Task: estimate the r2SCAN molecular dynamics result for the recoil ejection of SiF from the surface of hydrogen-terminated silicon (111) surface (one H per topmost atom) after replacing 2.6 hydrogen atoms per square nanometer with fluorine (single 7.678 eV recoil event, entire SiF fragment knocked perpendicularly away from the surface, initially held by 3 Si–Si bonds with its Si atom 1.62 Å lower than the highest atom, lateral cell area 1.15 nm², 0 K).
Answer: perpendicular kinetic energy E<sub>⊥</sub> of SiF at 10.3 fs 6.55 eV, perpendicular kinetic energy E<sub>⊥</sub> of SiF at 20.8 fs 4.33 eV, perpendicular kinetic energy E<sub>⊥</sub> of SiF at 34.3 fs 2.28 eV, perpendicular kinetic energy E<sub>⊥</sub> of SiF at 52.3 fs 1.42 eV, perpendicular kinetic energy E<sub>⊥</sub> of SiF at 74.8 fs 0.84 eV and perpendicular kinetic energy E<sub>⊥</sub> of SiF at 107.8 fs 0.39 eV